* clean (110) surface of molybdenum, reaction MoOCl4 → MoOCl3* + Cl* at a full inhibitor layer of aniline (bound by aniline → C6H6N* + ½ H2; 2.6 per nm²), in-plane cell area 1.54 nm²: r2SCAN+rVV10 (remark: the inhibitors move aside, over an unknown barrier) Bader charge of the reacting Cl atom at the transition state -0.64 e
* iridium (Ir) (Fm3̄m), self-supporting film (orientation (111), thickness 1.11 nm), 5 atomic planes, ordered array of 7.8 N adatoms per nm² on the upper surface, at 300 K, current flow in the [101̄] direction: PBEsol on rescaled r2SCAN geometries (remark: not checked against measurements) ballistic conductance per width (Fermi level shifted by -0.2 eV) 20.0 G₀/nm, ballistic conductance per width (Fermi level shifted by -0.1 eV) 20.5 G₀/nm, ballistic conductance per width (Fermi level shifted by +0.1 eV) 19.4 G₀/nm, ballistic conductance per width (Fermi level shifted by +0.2 eV) 20.4 G₀/nm
* N substituting for one Al atom in the outermost atomic layer of Al-terminated Al₃Ta(110), N displaced from the lattice site after relaxation: rev-vdW-DF2 (remark: this method missed its lab check on pure metals) substitution energy (N taken from gaseous NH3 minus 3/2 H2, Al returned to solid Al) 1.66 eV, segregation energy (from the like site 5.3 Å deep, negative if this site is favored) -0.56 eV
* substitutional Ga on the Si site 3.1 Å below the Ni-terminated δ-Ni₂Si(100) surface, c > a > b cell setting: rev-vdW-DF2 (remark: this method missed its lab check on pure metals) segregation energy (from the like site 3.5 Å deep, negative if this site is favored) 0.06 eV